Computed values

4H-silicon carbide, B_C–V_Si complex, on the hexagonal site of C and the quasi-cubic site of Si, net spin 1 μB at charge -2 and 0 μB at charge -3 by hybrid DFT (HSE06) (remark: the same atoms are lower as another defect; such values missed their lab check) => emission width at 0 K (hole capture at charge -3) 0.34 eV
HZO in Pc, C_O defect, on the O site with 2 Hf + 2 Zr neighbours at a mean 2.19 Å, net spin 1 μB at charge -1 and 0 μB at charge -2 by DD-r2SCAN (remark: one charge is never the lowest (negative U); such values missed their lab check) => emission width at 0 K (electron capture at charge -1) 0.51 eV
cubic Y2O3 in Ia-3, interstitial H, net spin 0 μB at charge +1 and 1 μB at charge 0 by HISS (remark: one charge is never the lowest (negative U); the host also self-traps holes; such values missed their lab check) => emission width at 0 K (hole capture at charge 0) 0.58 eV
magnesia in Fm-3m, Hf_Mg defect, net spin 0 μB at charge +2 and 1 μB at charge +1 by HISS (remark: such values missed their lab check) => emission width at 0 K (hole capture at charge +1) 0.78 eV
monoclinic hafnia in P2_1/c, V_Hf–V_O complex, on the O site with 3 Hf neighbours at a mean 2.08 Å, net spin 0 μB at charge -2 and 1 μB at charge -3, in a metastable form at charge -2 by DFT (r2SCAN) (remark: the host also self-traps holes; such values missed their lab check) => emission width at 0 K (hole capture at charge -3) 0.50 eV
diamond (carbon), Co_C defect, net spin 0 μB at charge +1 and 1 μB at charge 0 by hybrid DFT (HSE06) (remark: such values missed their lab check) => emission width at 0 K (electron capture at charge +1) 0.25 eV, emission width at 0 K (hole capture at charge 0) 0.27 eV
bixbyite In2O3 in Ia-3, Sn on In's site next to a vacancy of O, on the In site with 6 O neighbours at a mean 2.19 Å, net spin 0 μB at charge +3 and 1 μB at charge +2 by hybrid DFT (HSE06) (remark: one charge is never the lowest (negative U); the pair isn't bound at some charges; the host also self-traps holes; such values missed their lab check) => emission width at 0 K (hole capture at charge +2) 0.40 eV
CuAu-I ordered InGaAs2, As_Ga defect, net spin 1 μB at charge +1 and 0 μB at charge 0 by DD-r2SCAN (remark: such values missed their lab check) => emission width at 0 K (hole capture at charge 0) 0.11 eV
zinc-blende boron nitride, B_N defect, net spin 1 μB at charge -1 and 0 μB at charge -2 by hybrid DFT (HSE06) (remark: such values missed their lab check) => emission width at 0 K (electron capture at charge -1) 0.74 eV
zinc-blende CdTe in F-43m, Ag on Cd's site, net spin 1 μB at charge 0 and 0 μB at charge -1 by hybrid DFT (HSE06) (remark: such values missed their lab check) => emission width at 0 K (electron capture at charge 0) 0.08 eV, emission width at 0 K (hole capture at charge -1) 0.07 eV
monoclinic zirconium dioxide in P2_1/c, Cd_Zr defect, net spin 1 μB at charge -1 and 0 μB at charge -2 by HISS (remark: one charge is never the lowest (negative U); such values missed their lab check) => emission width at 0 K (electron capture at charge -1) 0.61 eV
α-aluminum oxide, Re_Al defect, net spin 1 μB at charge -1 and 0 μB at charge -2 by HISS (remark: such values missed their lab check) => emission width at 0 K (hole capture at charge -2) 0.69 eV
rutile TiO2 in P42/mnm, Pt on Ti's site, net spin 0 μB at charge 0 and 1 μB at charge -1 by DFT (r2SCAN) (remark: depends on the cell's size; the host also self-traps holes; such values missed their lab check) => emission width at 0 K (hole capture at charge -1) 0.43 eV
germanium-I, V_Ge–O_i complex, net spin 0 μB at charge 0 and 1 μB at charge -1 by HISS (remark: such values missed their lab check) => emission width at 0 K (electron capture at charge 0) 0.09 eV, emission width at 0 K (hole capture at charge -1) 0.09 eV
rutile stannic oxide in P4_2/mnm, Hg_Sn defect, net spin 2 μB at charge 0 and 1 μB at charge -1 by DD-r2SCAN (remark: such values missed their lab check) => emission width at 0 K (electron capture at charge 0) 0.47 eV, emission width at 0 K (hole capture at charge -1) 0.48 eV
diamond cubic Si in Fd-3m, Sn on Si's site next to interstitial N, net spin 1 μB at charge 0 and 0 μB at charge -1, in a metastable form at charge 0 by HISS (remark: such values missed their lab check) => emission width at 0 K (hole capture at charge -1) 0.17 eV